MACE-MPA-0 (machine-learned potential) run on LiRu₂P (space group Cmcm) (remark: doubtful: it relaxed to a cell whose proportions differ from the given one's by over 8%) finished: bulk modulus = 166 GPa
MACE-MPA-0 (machine-learned potential) run on Pd₃Au₄ (space group Immm) finished: bulk modulus = 142 GPa